DFT results

Crystal & System & Method & Remark & Maximum cross-section σ$_{max}$ of the 1st of 3 O K-edge absorption peaks [Mb] & Oxygen K-edge photoabsorption cross section at peak 2 of 3 [Mb] & σ$_{peak}$ (O K-edge XAS, peak 3 of 3) [Mb] \\
\hline
amorphous In-Ga-Zn oxide (In:Ga:Zn = 3:2:1) & O atom (neighbours Ga at 1.80 Å (which has 4 O), In at 2.15 Å (6 O), In at 2.22 Å (6 O); 2.6 Å from the defect) at an O vacancy (charge 0; the missing O was bonded to 1 In, 2 Ga and 1 Zn; nearest metals Ga at 1.8 Å, In at 1.8 Å, Zn at 2.5 Å, Ga at 2.5 Å and Ga at 3.5 Å), 1 eV broadening, energy scale calibrated to ZnO's measured peak & r²SCAN with half a core hole & not checked against measurements; a learned potential made the glass & 1.16 & 1.20 & 0.48 \\